With HSE06 ΔSCF on r2SCAN geometries, we obtain for F on O's site next to La on Al's site in alpha-Al2O3 (R-3c) (charge -1, atom: Al with 1 F at 1.81 Å and 5 O at 1.86 to 2.04 Å, 1.8 Å from the defect) (remark: such values missed their lab check, which had only other elements) an Al 2p core-electron binding energy shift (ΔCEBE) relative to the pristine lattice of -0.70 eV. Calculations on an Al atom (bonded to 1 O at 1.80 Å and 3 N at 1.85 to 1.88 Å; bonded to the added O; 1.5 Å into the Al0.25Ga0.75N from the interface at the N face (000-1) of Al0.25Ga0.75N) at an N dangling bond (backed by two Ga and one Al) with O in place of the N (charge 0; 1.1 Å into the Al0.25Ga0.75N from the interface at the N face (000-1) of Al0.25Ga0.75N) in a stack of SiO2 on polar-face Al0.25Ga0.75N with r2SCAN ΔSCF on HSE06 geometries (remark: atoms' shifts narrowly missed their lab check; one small model of the interface; the frozen core made Al's shifts 12% off in test molecules) yield a defect-induced shift in the Al 2p binding energy of the same atom of 0.22 eV. With r2SCAN ΔSCF, we obtain for a vacancy–H defect pair (V(As)–H(i)) in zinc blende aluminum arsenide (charge -2, atom: Al with 3 As at 2.49 to 2.61 Å and 1 Al at 2.67 Å, bonded to the defect's own Al) (remark: such values missed their lab check, which had only other elements; one k-point can split like atoms by about 0.3 eV) an Al 2p core-electron binding energy shift (ΔCEBE) relative to the pristine lattice of -1.37 eV, an initial-state contribution to the Al 2p core-level shift relative to the perfect crystal of -1.23 eV and a core-hole screening component of the aluminum 2p XPS chemical shift vs. the defect-free crystal of -0.14 eV. With PBEsol ΔSCF on r2SCAN geometries, we obtain for an Al–Ti defect pair (Al(Si)–Ti(Si)) in 4H-silicon carbide (4H polytype, charge -1, on the Si site with 4 C at 1.89 to 1.90 Å and the Si site with 4 C at 1.88 to 1.89 Å, atom: Al with 4 C at 1.97 to 1.98 Å, part of the defect) (remark: such values missed their lab check, which had only other elements) a ΔE_B(Al 2p) relative to Al_Si (q = -1) of 0.08 eV. With r2SCAN ΔSCF on HSE06 geometries, we obtain for an Al atom (bonded to 5 O at 1.84 to 1.93 Å; 4.0 Å from the defect's centre; 5.0 Å into the amorphous Al2O3 from the other interface) at interstitial H (charge +1; 4.9 Å into the amorphous Al2O3 from the interface) in a stack of all-amorphous HfO2-on-Al2O3 stack (remark: atoms' shifts narrowly missed their lab check; one small model of the interface; the frozen core made Al's shifts 12% off in test molecules) a ΔBE(Al 2p) vs. the interior mean of defect-free amorphous Al2O3 of 0.56 eV. With HSE06 ΔSCF, we obtain for an Al atom (bonded to 4 O at 1.73 to 1.82 Å; 4.1 Å from the defect's centre; 4.6 Å into the amorphous Al2O3 from the interface at the Ga face (0001) of GaN) at interstitial H (charge -1; 3.3 Å into the amorphous Al2O3 from the interface at the Ga face (0001) of GaN) in a stack of Al2O3 on GaN(0001) (remark: atoms' shifts narrowly missed their lab check; one small model of the interface; the glass has partly ordered; includes a wider rearrangement of the stack; the frozen core made Al's shifts 12% off in test molecules) a defect-induced shift in the Al 2p binding energy of the same atom of 0.06 eV. Calculations on an Al atom (bonded to 3 O at 1.70 to 1.80 Å and 1 In at 2.79 Å; 1.9 Å from the defect's centre; 2.6 Å into the amorphous Al2O3 from the interface) at an O vacancy (charge 0; 0.8 Å into the amorphous Al2O3 from the interface) in a stack of Al2O3-covered, cation-terminated In0.5Ga0.5As(001) with r2SCAN ΔSCF on HSE06 geometries (remark: atoms' shifts narrowly missed their lab check; one small model of the interface; the alloy is an ordered stand-in; atoms move off their sites; the frozen core made Al's shifts 12% off in test molecules) yield a ΔBE(Al 2p) vs. the interior mean of defect-free amorphous Al2O3 of -0.83 eV. With PBEsol ΔSCF on r2SCAN geometries, we obtain for an Al–Ti defect pair (Al(Ga)–Ti(Ga)) in monoclinic gallium(III) oxide (charge +1, on the Ga site with 6 O at 1.94 to 2.07 Å, atom: Al with 6 O at 1.87 to 2.01 Å, part of the defect) (remark: such values missed their lab check, which had only other elements) a ΔE_B(Al 2p) relative to Al_Ga (q = 0) of 0.48 eV. With r2SCAN ΔSCF, we obtain for Al on La's site next to interstitial O in hexagonal La2O3 (P-3m1) (charge -2, atom: Al with 4 O at 1.77 to 1.82 Å, part of the defect) (remark: such values missed their lab check, which had only other elements) a ΔE_B(Al 2p) relative to Al_La (q = 0) of -0.25 eV, an initial-state contribution to the Al 2p core-level shift relative to substitutional Al on the La site in charge state 0 of -0.24 eV and a final-state relaxation contribution to the Al 2p BE shift (reference: Al on the La sublattice at charge 0) of -0.01 eV. Calculations on an Al atom (bonded to 3 O at 1.86 to 1.90 Å and 1 Zr at 3.03 Å; 1.7 Å from the defect's centre; 1.7 Å into the amorphous Al2O3 from the interface) at an O vacancy (charge -1; spin moment 1 μB; 0.1 Å into the amorphous Al2O3 from the interface) in a stack of all-amorphous ZrO2-on-Al2O3 stack with PBEsol ΔSCF on HSE06 geometries (remark: atoms' shifts narrowly missed their lab check; one small model of the interface; the mean of any spin-split line; the frozen core made Al's shifts 12% off in test molecules) yield a ΔBE(Al 2p) vs. the interior mean of defect-free amorphous Al2O3 of -1.33 eV. Calculations on an Al atom (bonded to 5 O at 1.93 to 2.13 Å and 1 C at 1.94 Å; bonded to the added C; 4.0 Å into the amorphous Al2O3 from the electrode's outer plane) at C on O's site (2.1 Å into the amorphous Al2O3 from the electrode's outer plane) in a stack of amorphous Al2O3 layer between (001)-oriented TaN electrodes with an additional 4.8 oxygen atoms per square nanometre with LAK ΔSCF on r2SCAN geometries (remark: atoms' shifts narrowly missed their lab check; one small model of the interface; the stack has a lower, rebuilt form; the frozen core made Al's shifts 12% off in test molecules) yield a defect-induced shift in the Al 2p binding energy of the same atom of -1.13 eV. With HSE06 ΔSCF, we obtain for an Al atom (bonded to 1 O at 1.79 Å, 1 C at 1.99 Å and 2 Al at 2.57 to 2.59 Å; 1.2 Å from the defect's centre; 1.2 Å into the amorphous Al2O3 from the interface at the C face (000-1) of 4H-SiC) at an O vacancy (charge -1; spin moment 1 μB; 1.8 Å into the amorphous Al2O3 from the interface at the C face (000-1) of 4H-SiC) in a stack of Al2O3 on 4H-SiC(0001) (remark: atoms' shifts narrowly missed their lab check; one small model of the interface; the mean of any spin-split line; the frozen core made Al's shifts 12% off in test molecules) a ΔBE(Al 2p) vs. the interior mean of defect-free amorphous Al2O3 of -2.67 eV. With r2SCAN ΔSCF, we obtain for an Al–Si defect pair (Al(Ga)–Si(Ga)) in wurtzite gallium(III) nitride (charge +1, atom: Al with 4 N at 1.88 to 1.95 Å, part of the defect) (remark: such values missed their lab check, which had only other elements) a ΔE_B(Al 2p) relative to Al_Ga (q = 0) of 0.57 eV, an initial-state contribution to the Al 2p core-level shift relative to substitutional Al on the Ga site in charge state 0 of 0.56 eV and a final-state relaxation contribution to the Al 2p BE shift (reference: Al on the Ga sublattice at charge 0) of 0.01 eV. With r2SCAN ΔSCF on HSE06 geometries, we obtain for an Al atom (bonded to 5 O at 1.79 to 1.90 Å; 2.3 Å from the defect's centre; 0.8 Å into the amorphous Al2O3 from the interface) at an O vacancy (charge -1; spin moment 1 μB; at the interface) in a stack of o-Hf0.5Zr0.5O2(100)/a-Al2O3 heterostructure (remark: atoms' shifts narrowly missed their lab check; one small model of the interface; the alloy is an ordered stand-in; the mean of any spin-split line; the frozen core made Al's shifts 12% off in test molecules) a defect-induced shift in the Al 2p binding energy of the same atom of -0.29 eV. With r2SCAN ΔSCF on HSE06+D3(BJ) geometries, we obtain for an Al atom (bonded to 4 O at 1.71 to 1.89 Å; 1.7 Å from the defect's centre; 2.0 Å into the amorphous Al2O3 from the interface) at an O dangling bond (backed by two Al) (charge -1; 1.3 Å into the amorphous Al2O3 from the interface) in a stack of a-Al2O3/1L-WSe2 heterostructure (remark: atoms' shifts narrowly missed their lab check; one small model of the interface; the frozen core made Al's shifts 12% off in test molecules) a ΔBE(Al 2p) vs. the interior mean of defect-free amorphous Al2O3 of -0.68 eV. Calculations on an Al atom (bonded to 4 O at 1.71 to 1.83 Å; 3.0 Å from the defect's centre; 5.4 Å into the amorphous Al2O3 from the interface) at an O vacancy (charge 0; 5.2 Å into the amorphous Al2O3 from the interface) in a stack of all-amorphous Al2O3-on-SiO2 stack with r2SCAN ΔSCF on HSE06 geometries (remark: atoms' shifts narrowly missed their lab check; one small model of the interface; the frozen core made Al's shifts 12% off in test molecules) yield a defect-induced shift in the Al 2p binding energy of the same atom of -0.22 eV.